Computed values

Formula, Space group, Theory, Volume [Å³ per atom]
SnAlNb6, "Pm-3, no. 200", DFT (PBEsol), 17.6